[r²SCAN] DyPd2Sn (space group Fm-3m): volumetric mass density = 10.71 g/cc, energy relative to the most stable decomposition products = 18 meV per atom, total DOS at the Fermi energy = 0.46 per eV per atom
[r²SCAN] ordered CdTe0.5S0.5(1 1 6) slab (space group P-4m2, #115): specific surface energy = 0.3 J/m^2
[r²SCAN] ScNiZnAl (space group F-43m), spin-orbit: if heavy: phonon-limited resistivity at 300 K along the most conductive direction (r2SCAN, with any spin-orbit correction) = 24.36 uOhm cm, resistivity along the most resistive direction divided by that along the least resistive (r²SCAN, any spin-orbit correction included) = 1.00, phonon-limited resistivity at 77 K from the Ziman formula (r2SCAN, including any spin-orbit correction) = 4.19 uOhm cm, temperature coefficient of the phonon-limited resistivity at 300 K (r2SCAN, with any spin-orbit correction) = 0.361 % per K, electron mean free time in the Drude model at 300 K = 11.6 fs, ħω_p (r²SCAN) = 4.16 eV
[Meep, on r²SCAN with the gap of HSE06] CaAl2C2 (space group I4/mmm): wire-grid PER at 193 nm = 26.3 dB, wire-grid transmission for the passed polarisation at 193 nm = 31 %
[r²SCAN+rVV10] Lu3NbOs4 intermetallic (space group P4/mmm, #123): G-modulus = 90 GPa, E = 233 GPa
[r²SCAN] yttrium gallium oxide Y6Ga2O (space group P21/c, #14): volumetric mass density = 5.10 g/cc, energy relative to the most stable decomposition products = 50 meV per atom, cohesive energy = 4.72 eV per atom, total DOS at the Fermi energy = 0.41 per eV per atom
[HSEsol] ZnSi2PN5 (space group Cmc21, #36): ΔHf = -0.9 eV per atom
[r²SCAN] Sr2C12HF (space group P3m1, #156): G-modulus = 79 GPa, E = 194 GPa
[r²SCAN] lutetium gallium oxide LuGaO3 (space group P21/c, #14), (1 0 0) face: VBM depth below vacuum = 7.4 eV
[r²SCAN] CsSc2SbO6 (space group R-3, #148): ΔHf = -2.7 eV per atom
[r²SCAN] copper aluminum silicide Cu4AlSi (space group C2/m, #12): volume per atom = 12 Å³ per atom
[r²SCAN+rVV10] tin monosulfide (SnS) (space group R3m, #160): magnetization M = 0.0 Bohr magnetons per atom
[r²SCAN] ordered Na1.5Li0.5BeF4 (space group P21/c, #14): high-frequency relative permittivity = 1.82, min. optical phonon freq. = 61 cm-1, wavenumber of the highest vibrational mode at the Brillouin zone center with TO–LO splitting = 955 cm-1, inverse effective dielectric constant (1/ε∞ − 1/ε_0) = 0.381
[r²SCAN] La2Rh3Al9 intermetallic (space group Cmcm, #63): G-modulus = 71 GPa, E = 176 GPa
[r²SCAN+rVV10] platinum tin sulfide PtSnS4 (space group P-3m1, #164): volume per atom = 21 Å³ per atom
[r²SCAN] SrNiAl2 intermetallic (space group Cmcm, #63): G-modulus = 40 GPa, E = 99 GPa
[r²SCAN+rVV10] Pb3MgS4 (space group I4/mmm): ΔHf = -0.8 eV per atom
[HSE06 with independent particles] magnesium niobium oxide MgNb6O16 (space group P1, #1), wavelength: 589: α_HSE06(589 nm) = 0 per μm, ion-clamped IPA dielectric constant computed on HSE06 bands = 4.84, Abbe value based on the HSE06 electronic structure = 24.0
[phonons at Γ and the response to a field (r²SCAN)] lithium lanthanum antimonide Li6LaSb3 (space group R-3m, #166), temperature: 900, bands: hse06, carriers: electrons, doping: 19: εs (AMSET input) = 24.8, effective polar optical phonon energy ħω_po = 26 meV
[HSE] Li6C3Cl2 (space group Pbca, #61): ΔHf = -0.7 eV per atom
[r²SCAN] palladium silver hydride PdAg3H (space group P4/mmm, #123): volumetric mass density = 10.33 g/cc, energy relative to the most stable decomposition products = 17 meV per atom, total DOS at the Fermi energy = 0.20 per eV per atom
[r²SCAN+rVV10] Cd3Te2S (space group P3m1, #156): ΔHf = -0.6 eV per atom
[r²SCAN+rVV10] strontium platinum copper antimonide Sr2PtCuSb2 (space group P-6m2, #187): volumetric mass density = 7.11 g/cc, energy relative to the most stable decomposition products = 5 meV per atom, cohesive energy = 4.23 eV per atom, total DOS at the Fermi energy = 0.32 per eV per atom
[HSE06 with spin-orbit coupling where it matters, at 300 K] ZnGa4ON4 (space group P3m1, #156): electron density-of-states effective mass (HSE06) = 0.30 m_0
[r²SCANh] TlBaTiTaO6 (space group R3m, #160) (remark: without LO-TO splitting): top zone-centre optical mode = 841 cm-1
[r²SCAN+U] TaV3O8 (space group Immm): calculated minimum direct band gap = 0.30 eV
[r²SCAN] LiCa2C12As (space group P-3m1, #164): magnetization M = 0.0 Bohr magnetons per atom
[r²SCAN+rVV10] NaCaSnBrCl4 (space group P21/c): volume per atom = 26 Å³ per atom
[r²SCAN, with independent particles] TaGeAs (space group P4/nmm, #129), gap: HSE06: film thickness required to reach an optical density of 3 at 193 nm = 34 nm, index of refraction of the film at 193 nm = 1.58, film extinction coefficient at 193 nm = 3.14
[HSE] cesium cadmium indium telluride CsCd2InTe4 (space group P3121, #152): magnetization M = 0.0 Bohr magnetons per atom
[r²SCAN] lead platinum sulfide PbPtS (space group P213, #198), temperature: 300: largest eigenvalue of κ_lat (r2SCAN, phonon BTE, T = 300 K) = 8.12 W/(m·K), Tr(κL)/3 of the isotopically pure material at 300 K (BTE, r2SCAN functional) = 8.21 W/(m·K), proportion of heat-carrying phonon scattering due to four-phonon interactions in an r2SCAN BTE calculation at 300 K = 11.0 %, phonon mean free path at which the normalized cumulative κL reaches 0.5 (BTE with r2SCAN, T = 300 K) = 102.3 nm, lattice thermal conductivity κa at 300 K from r2SCAN BTE calculations = 8.12 W/(m·K), r2SCAN lattice thermal conductivity κL in the b direction at 300 K from the phonon Boltzmann equation = 8.12 W/(m·K)
[r²SCAN with the coupling to phonons] zinc titanium nitride ZnTi4N5 (space group I4/m, #87): r2SCAN Sommerfeld coefficient = 10.18 mJ/(mol K²)